Calculations on Mg6ZnCoO8 in P4/mmm with r2SCAN+U shifted to the HSE06 gap yield a photon energy at which the direct absorption coefficient reaches 1 μm⁻¹ of 5.34 eV, a calculated absorption onset relative to the band gap of 1.05 eV, a photon energy at which the direct absorption coefficient reaches 10 μm⁻¹ of 5.86 eV, an α_direct at λ = 589 nm of 0.00 per μm and an ideal solar cell efficiency for a 0.5 μm thick absorber with direct absorption only of 0.0 %. Calculations on MgNb4Pt5 in P4/mmm with r²SCAN yield a volume-specific absorption cross-section σ_abs/V of a small sphere in H₂O (400–700 nm) of 14 μm²/μm³ and a volume-specific absorption cross-section σ_abs/V of a small sphere in H₂O (700–1350 nm) of 3.5 μm²/μm³. Calculations on RbHPo in Amm2 with r2SCAN+rVV10 yield a mean atoms-in-molecules (AIM) charge on Rb of 0.78 e, a mean atoms-in-molecules (AIM) charge on H of -0.03 e and a mean atoms-in-molecules (AIM) charge on Po of -0.74 e. With HSE06, we obtain for Ba2SrPuO6 in P21/c a calculated minimum direct energy gap of 2.83 eV. Calculations on LaMg4 in I4/m with r²SCAN yield a product of resistivity and electron mean free path along the least favourable axis of 27.0 ×10⁻¹⁶ Ω m². With r²SCAN, we obtain for TiPdIn in P63/mmc a product of resistivity and electron mean free path along the least favourable axis of 29.8 ×10⁻¹⁶ Ω m². With r²SCAN, we obtain for Mn3Zn in P4/mmm a product of resistivity and electron mean free path along the least favourable axis of 14.3 ×10⁻¹⁶ Ω m² and a degree of transport spin polarisation of 18 %. Calculations on K3LiU2S6 in C2/m with HSE06 yield a calculated minimum direct energy gap of 2.39 eV. With r²SCAN, we obtain for La3IrSi3 in C2/m a Si 3p orbital occupancy per atom of 2.8 and an occupied Si 3p band centre relative to E_F of -2.77 eV. Calculations on PrAgSb2 in P4/nmm with r2SCAN+rVV10 yield a volume of 25.7 Å3/atom. Calculations on GaHfCl5 in C2/c with r2SCAN+rVV10 yield a hole effective mass perpendicular to the bc plane of 1.0 m_e, a hole eff. mass (b direction) of 2.6 m_e and a c-axis hole effective mass of 3.3 m_e. With r2SCAN+rVV10 shifted to the HSE06 gap, we obtain for LaCeO2Br2 in P4mm a photon energy at which the direct absorption coefficient reaches 1 μm⁻¹ of 4.63 eV, a calculated absorption onset relative to the band gap of 1.09 eV, a photon energy at which the direct absorption coefficient reaches 10 μm⁻¹ of 7.20 eV, an α_direct at λ = 589 nm of 0.00 per μm and an ideal solar cell efficiency for a 0.5 μm thick absorber with direct absorption only of 0.2 %.